Calculated properties

We ran PBE0-D3(BJ) on the gas-phase reaction ReEt(CO)5 → ReEt(CO)4 + CO and found that its Re-C distance to the leaving ligand in the reactant is 1.991 Å, its total Wiberg-Mayer bond order to the leaving ligand is 0.81, its relaxed force constant of the bond that breaks is 266 N/m, its Bader charge on the leaving ligand in the reactant is -0.18 e and its electronic dissociation energy to unrelaxed fragments is 227 kJ/mol.
We ran PBE0-D3(BJ) on the gas-phase reaction ReCp(CO)2(SMe2) → ReCp(CO)(SMe2) + CO and found that its Re-C distance to the leaving ligand in the reactant is 1.890 Å, its total Wiberg-Mayer bond order to the leaving ligand is 1.26, its relaxed force constant of the bond that breaks is 414 N/m, its Bader charge on the leaving ligand in the reactant is -0.40 e and its electronic dissociation energy to unrelaxed fragments is 359 kJ/mol.